Calculated properties

Calculations on Tl2LuSc5Te10 in Pm with HSE06 hybrid DFT yield an energy of formation of -1.30 eV/atom.

Calculations on Pd2HfSe2S4 in P-3m1, no. 164 with r²SCAN+rVV10 yield an energy of formation of -0.76 eV/atom.

With r2SCAN meta-GGA, we obtain for Ti3Si2N6 in P-3m1, no. 164 an energy of formation of -1.55 eV/atom.

With r2SCAN meta-GGA, we obtain for SmGaS3 in Pnma an energy of formation of -1.55 eV/atom.

With r²SCAN+rVV10, we obtain for TcTeSe in F-43m, no. 216 an energy of formation of -0.49 eV/atom.

Calculations on Mg2Ni4SnSb in P4/mmm, no. 123 with DFT (PBEsol) yield an energy of formation of -0.28 eV/atom.

Calculations on HfTi2 in P6/mmm with r2SCAN meta-GGA yield an energy of formation of -0.02 eV/atom.

Calculations on Y5Ga2Pb13 in P4/mmm with r2SCAN meta-GGA yield an energy of formation of -0.38 eV/atom.